{"compound": "Ti5Si3", "space_group": "P63/mcm", "method": "r2SCAN+rVV10", "density [g/cm³]": 4.41, "energy above competing phases [meV/atom]": -37, "cohesive energy [eV/atom]": 5.70, "states at Fermi level [per eV per atom]": 0.49, "experiment": "density = 4.32 g/cm³ (pycnometry)"}
{"compound": "MgAg7", "space_group": "Fm-3m", "method": "r²SCAN", "shear modulus [GPa]": 27, "Young's modulus [GPa]": 74}